DFT results

Formula & Symmetry & Functional & Shear modulus G [GPa] & Young's modulus of elasticity [GPa] \\
\hline
Nb8Re & I4/mmm & DFT (r2SCAN) & 30 & 86 \\
ScMg2Ni & I4/mmm & DFT (r2SCAN) & 27 & 70 \\
In4AsP3 & Amm2 & DFT (r2SCAN) & 33 & 84 \\
CdSiAsP & I212121 & r2SCAN+rVV10 & 38 & 98 \\
Zr6FeBi2 & P-62m & DFT (r2SCAN) & 50 & 128 \\
α-GeSe & Pnma & r2SCAN+D4 & 20 & 47 \\
BaSr2In6O12 & P-6 & DFT (r2SCAN) & 65 & 168 \\
In7Ga24VN32 & P-43m & DFT (r2SCAN) & 91 & 234 \\
BiInTe & Pnma & r2SCAN+rVV10 & 15 & 37 \\
Ca2PrPd3 & Cmmm & r2SCAN+rVV10 & 27 & 71 \\
Ni2Te & P-3m1 & r2SCAN+rVV10 & 20 & 53 \\
wurtz-stannite Li2CdSiS4 & - & DFT (r2SCAN) & 19 & 50 \\
cubic Laves phase LaAl2 & Fd-3m & r2SCAN+rVV10 & 49 & 120 \\
U2Co3Al & P63/mmc & DFT (r2SCAN) & 58 & 154 \\
trigonal SrGe2 & - & r2SCAN+rVV10 & 34 & 84 \\
ZnAlSbTe & R3m & r2SCAN+rVV10 & 24 & 61 \\